Computed values

C12H12Cl4AuN2 [P-1, no. 2] (at 0.5 GPa) was studied in DFT-LDA, where its density of states within about 0.4 eV of the Fermi level equals 0.119 states/eV per atom.

Re4 S5 Se2 Te1 [P3m1, no. 156] was studied in TASK, where its density of states within about 0.4 eV of the Fermi level equals 0.729 states/eV per atom.

Within WC, Ag1 F3 Na1 [Pm-3m, no. 221] is found to have a density of states within about 0.4 eV of the Fermi level of 0.256 states/eV per atom.

Al1 Au2 Cu1 Te4 [Aem2, no. 39] was studied in MS-B86bl, where its density of states within about 0.4 eV of the Fermi level equals 0.520 states/eV per atom.

Co3 Fe2 Ga1 [P-3m1, no. 164] (+3% biaxial strain in the (0001) plane) was studied in DFT-LDA, where its density of states within about 0.4 eV of the Fermi level equals 0.816 states/eV per atom, its spin polarisation near the Fermi level equals -49.54 % and its largest spin moment on one atom equals 2.661 μB.

Ta8Nb2Ni [C2/m] was studied in vdW-DF3-opt1, where its density of states within about 0.4 eV of the Fermi level equals 1.090 states/eV per atom.

Within DFT (PBEsol), Zr3InN2 [P63/mmc] (at 8 GPa) is found to have a density of states within about 0.4 eV of the Fermi level of 0.470 states/eV per atom.

Within DFT (PBEsol), triiron boride (Fe3B) [Pnma, no. 62] is found to have a density of states within about 0.4 eV of the Fermi level of 1.014 states/eV per atom, a spin polarisation near the Fermi level of 9.79 % and a largest spin moment on one atom of 2.063 μB.

Ge1 Li1 Pd1 Sc1 [P4222, no. 93] was studied in SCAN, where its density of states within about 0.4 eV of the Fermi level equals 0.449 states/eV per atom.

Within DFT-LDA, Ag2 Au1 Cu3 Zn8 [Pm, no. 6] (at 5 GPa) (remark: doubtful: the cells may differ in a second way, such as a distortion that only some of them made, so their differences needn't come from the stated change) is found to have a density of states within about 0.4 eV of the Fermi level of 0.273 states/eV per atom.

Cd1 Cs1 F6 Li1 [P-31c, no. 163] was studied in r2SCAN meta-GGA (remark: doubtful: two programs disagree under PBEsol), where its density of states within about 0.4 eV of the Fermi level equals 0.653 states/eV per atom.

Within r2SCAN meta-GGA, Al5 Bi3 Ga2 N4 [R3m, no. 160] is found to have a density of states within about 0.4 eV of the Fermi level of 0.193 states/eV per atom.